DFT results

NiSnSb (Pmn2_1, No. 31) by HSE06 (remark: doubtful: it relaxed to a cell whose proportions differ from the given one's by over 8%) -> density of electronic states g(E) within roughly 0.4 eV on either side of the Fermi level 0.250 states/eV per atom
L12 TiCo3 by OFR2 -> density of electronic states g(E) within roughly 0.4 eV on either side of the Fermi level 1.010 states/eV per atom, electron spin polarization in an energy window around E_F -64.31 %, largest atomic spin magnetic moment 1.105 μB
Nb2Pd9Bi (P4/mmm, No. 123), point defect V_Pd^× (site 4 of 4), periodic cell with 24 atoms by r2SCAN+SOC -> density of electronic states g(E) within roughly 0.4 eV on either side of the Fermi level 0.672 states/eV per atom
AgAl5 (P3m1, No. 156), point defect B_i^×, periodic cell with 48 atoms by HSE06 -> density of electronic states g(E) within roughly 0.4 eV on either side of the Fermi level 0.315 states/eV per atom
Y2HfP3 (P-3m1, No. 164) by OFR2 -> density of electronic states g(E) within roughly 0.4 eV on either side of the Fermi level 0.255 states/eV per atom
MgCu2O3 (Pmmn), As substituting for O (4-fold site), 1 in 24 by HSE06 -> density of electronic states g(E) within roughly 0.4 eV on either side of the Fermi level 0.196 states/eV per atom
HfTiFe2Ir2Ga2 (P-4m2, No. 115), point defect In_Ga (site 1 of 2), on 1 of 8 sublattice sites by PBEsol -> density of electronic states g(E) within roughly 0.4 eV on either side of the Fermi level 0.347 states/eV per atom
SrAu3Sn2 (P-1), neutral Au vacancy (12-fold site), 24-atom cell by r2SCAN -> density of electronic states g(E) within roughly 0.4 eV on either side of the Fermi level 0.331 states/eV per atom
Pt2AuTe3 (P-3m1), S substituting for Te, 1 in 18 by HSE06 -> density of electronic states g(E) within roughly 0.4 eV on either side of the Fermi level 0.284 states/eV per atom
IrGaO4 (I4_1md, No. 109) by r2SCAN -> density of electronic states g(E) within roughly 0.4 eV on either side of the Fermi level 0.355 states/eV per atom
LuAuAl (P31m, No. 157) by vdW-DF -> density of electronic states g(E) within roughly 0.4 eV on either side of the Fermi level 0.499 states/eV per atom
Pd9In2Sb (P4/mmm, No. 123), point defect In_Pd^× (site 4 of 4), periodic cell with 24 atoms by LDA -> density of electronic states g(E) within roughly 0.4 eV on either side of the Fermi level 0.361 states/eV per atom
Mg3ZnIn (C2/m, No. 12) by HSE06 -> density of electronic states g(E) within roughly 0.4 eV on either side of the Fermi level 0.340 states/eV per atom
Ba2PdAu6Si (R-3m, No. 166) by HSE06 -> density of electronic states g(E) within roughly 0.4 eV on either side of the Fermi level 0.340 states/eV per atom
NiO (Fm-3m), Au substituting for Ni, 12.5% Au by PBEsol (remark: not the ground state; doubtful: the moment doesn't fit the electron count, so bands are partly filled on this k-mesh) -> density of electronic states g(E) within roughly 0.4 eV on either side of the Fermi level 0.664 states/eV per atom, electron spin polarization in an energy window around E_F -28.55 %, total magnetization of the cell 10.25 μB, largest atomic spin magnetic moment 1.395 μB
Mg4Sc3Ag (P4/mmm, No. 123), point defect Hf_Sc (14-fold site), on 1 of 12 sublattice sites by r2SCAN -> density of electronic states g(E) within roughly 0.4 eV on either side of the Fermi level 0.755 states/eV per atom